Computed values

- TiSi2O6 (amorphous), reaction Ti-O + NH3 → Ti-NH2 + H-O of one molecule with one Ti-O bond, at one 1.79 Å bond picked as typical, with the attacked Ti bonded to 4 O, and the leaving O to 1 Si and 1 Ti at an angle of 129° to the bond, in the product: r2SCAN+rVV10 (remark: a learned potential made the glass; other bonds change too; the attacked bond doesn't fully break) Bader charge on the attacked Ti atom 2.28 e, Bader charge q(O) of the leaving atom -1.46 e, Bader charge of the molecule-derived N -1.33 e, partial charge (Bader) on the transferred H 0.67 e